Relaxed structures from a DFT study of the reaction GaCl3(g) → GaCl2* + Cl* (dissociative adsorption; GaCl2 goes to the P atom and Cl to the In atom) at two top atoms that face each other across a trough (bare In and bare P) on clean InP(110)

They can include metastable forms and reference structures, such as a clean host or a free molecule. Learned potentials proposed many of the starting structures, and made any amorphous part.

A slab (Cl3GaH12In30P30), relaxed in r2SCAN+rVV10 with the first 24 atoms held:
76
Lattice="12.4857 0 0 0 11.7716 0 0 0 25" pbc="T T F"
H 0 1.01 6
H 4.162 1.01 6
H 8.324 1.01 6
H 0 6.896 6
H 4.162 6.896 6
H 8.324 6.896 6
H 2.081 3.589 6.261
H 6.243 3.589 6.261
H 10.405 3.589 6.261
H 2.081 9.475 6.261
H 6.243 9.475 6.261
H 10.405 9.475 6.261
In 0 0 7.429
In 4.162 0 7.429
In 8.324 0 7.429
P 2.081 4.414 7.429
P 6.243 4.414 7.429
P 10.405 4.414 7.429
In 0 5.886 7.429
In 4.162 5.886 7.429
In 8.324 5.886 7.429
P 2.081 10.3 7.429
P 6.243 10.3 7.429
P 10.405 10.3 7.429
P 4.167 1.398 9.528
P 8.324 1.387 9.534
P 12.48 1.398 9.528
In 2.081 2.867 9.481
In 6.25 2.87 9.482
In 10.397 2.87 9.482
P 4.164 7.27 9.536
P 8.324 7.274 9.539
P 12.483 7.27 9.536
In 2.081 8.736 9.456
In 6.243 8.749 9.481
In 10.404 8.749 9.481
P 2.081 10.221 11.541
P 2.081 4.292 11.598
P 6.252 4.3 11.598
P 10.396 4.299 11.599
In 4.169 5.768 11.579
In 8.324 5.796 11.598
In 12.479 5.768 11.579
P 6.253 10.19 11.603
P 10.395 10.189 11.603
In 4.183 11.679 11.568
In 8.324 11.694 11.597
In 12.465 11.679 11.568
P 0 1.413 13.646
P 4.162 1.413 13.646
In 2.081 8.652 13.552
P 8.324 1.431 13.674
P 4.173 7.24 13.651
P 12.474 7.24 13.651
P 8.323 7.272 13.695
In 6.234 8.733 13.742
In 10.413 8.732 13.743
In 2.08 2.914 13.791
In 6.234 2.924 13.792
In 10.413 2.923 13.792
In 4.343 11.347 15.317
In 8.324 11.307 15.313
In 12.305 11.346 15.317
In 8.324 5.39 15.394
In 0.05 5.521 15.532
In 4.112 5.522 15.532
P 2.081 10.188 15.648
P 2.081 4.115 15.996
P 6.217 4.185 16.005
P 10.43 4.185 16.006
P 6.291 9.997 16.005
P 10.356 9.997 16.005
Cl 0.282 7.364 17.485
Cl 3.882 7.362 17.485
Ga 2.082 8.736 17.463
Cl 2.084 9.765 19.343

A slab (Cl3GaH12In30P30), relaxed in r2SCAN+rVV10 with the first 24 atoms held:
76
Lattice="12.4857 0 0 0 11.7716 0 0 0 25" pbc="T T F"
H 0 1.01 6
H 4.162 1.01 6
H 8.324 1.01 6
H 0 6.896 6
H 4.162 6.896 6
H 8.324 6.896 6
H 2.081 3.589 6.261
H 6.243 3.589 6.261
H 10.405 3.589 6.261
H 2.081 9.475 6.261
H 6.243 9.475 6.261
H 10.405 9.475 6.261
In 0 0 7.429
In 4.162 0 7.429
In 8.324 0 7.429
P 2.081 4.414 7.429
P 6.243 4.414 7.429
P 10.405 4.414 7.429
In 0 5.886 7.429
In 4.162 5.886 7.429
In 8.324 5.886 7.429
P 2.081 10.3 7.429
P 6.243 10.3 7.429
P 10.405 10.3 7.429
In 2.078 8.723 9.445
P 4.161 1.411 9.518
P 8.332 1.386 9.537
P 12.476 1.401 9.526
In 2.071 2.874 9.491
In 6.256 2.866 9.474
In 10.397 2.877 9.485
P 4.163 7.26 9.538
P 8.33 7.271 9.542
In 6.244 8.736 9.462
In 10.41 8.75 9.487
P 12.481 7.254 9.554
P 2.071 10.234 11.513
P 6.256 10.225 11.548
In 4.166 11.689 11.548
P 2.069 4.28 11.626
P 6.253 4.285 11.584
P 10.384 4.285 11.615
In 4.158 5.743 11.58
In 8.32 5.787 11.605
In 12.469 5.762 11.618
P 10.422 10.193 11.618
In 8.351 11.689 11.6
In 12.476 11.719 11.59
In 2.095 8.639 13.492
P 4.162 1.418 13.634
P 4.163 7.211 13.63
In 6.22 8.673 13.575
P 8.31 1.353 13.721
P 0.035 1.494 13.662
P 8.306 7.219 13.699
P 12.472 7.254 13.708
In 10.369 8.697 13.733
In 6.254 2.929 13.782
In 10.369 2.924 13.823
In 2.159 3.015 13.901
In 4.282 11.366 15.305
In 12.164 11.424 15.279
In 8.326 11.22 15.374
In 0.068 5.397 15.46
In 8.286 5.502 15.636
P 1.986 10.269 15.552
In 4.37 5.806 15.805
P 6.189 9.913 15.88
P 6.248 4.079 15.979
P 10.432 4.186 16.024
P 10.363 9.931 16.044
P 2.238 4.326 16.078
Cl 1.956 8.91 17.105
Ga 5.539 7.797 17.256
Cl 7.876 7.228 17.513
Cl 5.119 8.697 19.193
